Calculated properties

Formula  Symmetry  Case  Theory  Remark  Result  experiment
monoclinic HfN$_{3}$Zr$_{2}$  P2$_{1}$/m  -  DFT (PBE)  -  volume 12.0 Å³ per atom  -
AlIr  R-3m  (11-20) surface, 8.4 Å film  DFT-LDA  -  work function 4.72 eV  -
monoclinic MoSi$_{4}$W  C2/m  (1 0 0) surface, 8.1 Å film  DFT (PBEsol)  doubtful: it includes the strain energy of another functional's geometry  surface energy 2.66 J/m²  -
Br$_{3}$ClMg$_{2}$  -  two-dimensional crystal  rSCAN  -  energy of mixing from MgCl2 and MgBr2 as such sheets 13.51 meV/atom  -
monoclinic In$_{3}$SSe$_{2}$  Cm  two-dimensional crystal, 2 layers  optB88-vdW  -  electron affinity 4.96 eV  -
cubic Fe$_{2}$MnSi  Fm$\bar{3}$m  (1 1 0) surface, 7.7 Å film  DFT-LDA  -  density of states within about 0.2 eV of the Fermi level 0.971 states/eV per atom; spin polarisation near the Fermi level 38.98 %; largest spin moment on one atom 2.215 μB  -
O$_{2}$Ti(B)  C2/m  (1 0 0) surface, 17.6 Å film  WC  doubtful: it includes the strain energy of another functional's geometry  surface energy 0.81 J/m²  TiO2 (rutile, P42/mnm): mean surface energy 2.2 J/m² (anhydrous surface)
Sn3ZnO4  Pmm2  -  SevenNet-l3i5+D3(BJ) (machine-learned potential)  -  formation energy -1.26 eV per atom  -
MnFe3  P-6m2  (11-20) surface, 3.7 Å film  DFT (PBEsol)  doubtful  mean distance to the nearest neighbour 2.242 Å; distance between the film's outermost nuclei 2.259 Å; shortest distance between two atoms 2.163 Å  -
zinc-blende SnC  F-43m  -  r2SCAN meta-GGA  -  volume 16.2 Å³ per atom  -
hexagonal CuGa$_{2}$N$_{4}$Si  P$\bar{6}$m2  V$_{\mathrm{N}}^{0}$ (next to 3 Cu), 32-atom cell, from the pure elements  PET-MAD-S 1.6 (machine-learned potential)  -  formation energy -1.04 eV  -
MgSiAs2  P3m1  -  DFT (PBEsol)  -  formation energy -0.11 eV per atom  -
cubic MnTe$_{2}$  Pa$\bar{3}$  -  DFT (PBE)  -  magnetic moment 1.07 μB per atom  -
trigonal AlBN$_{2}$  P3m1  (11$\bar{2}$0) surface, 10.0 Å film  DFT (PBEsol)  -  electron affinity 2.49 eV  -
trigonal PdSeTe  P3m1  (11$\bar{2}$0) surface, 7.9 Å film  r²SCAN+rVV10  -  calculated band gap 0.00 eV  -
PtCu6  C2/m  (100) surface, 8.6 Å film  r2SCAN meta-GGA  doubtful: it includes the strain energy of another functional's geometry  surface energy 1.60 J/m²  -
orthorhombic Ni$_{3}$Ru$_{2}$Si$_{10}$  Immm  -  PET-OMat-S (machine-learned potential)  -  elastic Debye temperature 387.8 K  -
high-pressure rhombohedral ClKO$_{3}$  -  (11$\bar{2}$0) surface, 17.1 Å film  r²SCAN+D3(BJ)  -  electron affinity 1.09 eV  -
orthorhombic AlGaP$_{3}$Tl  Imm2  (0 1 0) surface, 8.0 Å film  DFT-LDA  doubtful: it includes the strain energy of another functional's geometry  surface energy 0.85 J/m²  -
orthorhombic BiBr$_{2}$Cl$_{2}$Li  Cmmm  -  PBEsol+D3(BJ)  without LO-TO splitting  highest zone-center phonon 275 cm⁻¹  -
CdGeI4  Pm  sheet, 3 layers  PBE+D3(BJ)  -  electron affinity 3.94 eV  -
MnSe  C2/m  Sb substituting for Se, under +2% of biaxial strain in the (11-20) plane, 1 in 18  HSE06 hybrid DFT  doubtful  net spin moment of the cell 0.000 μB; largest spin moment on one atom 4.422 μB  -
orthorhombic Au$_{2}$O$_{3}$  Fdd2  V$_{\mathrm{O}}^{0}$ (2-fold site), 30-atom cell  HSE06@PBE  -  calculated widest gap near the Fermi level 1.794 eV; calculated gap between filled and empty levels 1.794 eV  -
w-BN  P63mc  (11-20) surface, 3.8 Å film  HSE06@PBE  -  electron affinity 3.46 eV  BN (cubic, F-43m): electron affinity -0.3 eV
thortveitite-type Cd2As2O7  C2/m  (110) surface, 16.4 Å film  DFT-LDA  -  ionization energy 7.54 eV  -
rhombohedral Ag  R$\bar{3}$m  (0001) surface, 21.3 Å film  r²SCAN+D4  -  surface energy 1.12 J/m²  Ag (Fm-3m): mean surface energy 1.14 J/m² (crystal-vapour)
hexagonal C$_{2}$NbV  P$\bar{6}$m2  Vac$_{\mathrm{Nb}}^{0}$, 36-atom cell  DFT (PBE)  -  density of states within about 0.4 eV of the Fermi level 0.664 states/eV per atom; spin polarisation near the Fermi level 2.17 %; net spin moment of the cell 1.532 μB; largest spin moment on one atom 0.384 μB  -
Zr2CN  P-3m1  Cl substituting for C (site 2 of 2), 1 in 9  DFT (PBE)  -  density of states within about 0.4 eV of the Fermi level 0.285 states/eV per atom  -
2H-MoTe$_{2}$  P6$_{3}$/mmc  two-dimensional crystal, 3 layers  rev-vdW-DF2  doubtful: two programs disagree under rev-vdW-DF2  hole mass (harmonic mean over directions) 1.669 m_e  -
cubic Ba$_{2}$O$_{6}$TiZr  Fm$\bar{3}$m  V$_{\mathrm{Zr}}^{0}$, 40-atom cell  r2SCAN meta-GGA  doubtful: the moment doesn't fit the electron count, so bands are partly filled on this k-mesh  net spin moment of the cell 3.333 μB; largest spin moment on one atom 0.395 μB  -
orthorhombic N$_{2}$VW  Imm2  Vac$_{\mathrm{N}}^{0}$, 32-atom cell  r2SCAN meta-GGA  -  mean outward shift of the defect site's first shell of neighbours -0.005 Å; largest shift of a host atom 0.033 Å  -
Hf3Zr2N5  R-3m  -  DFT (PBEsol)  -  density of states within about 0.4 eV of the Fermi level 0.321 states/eV per atom  -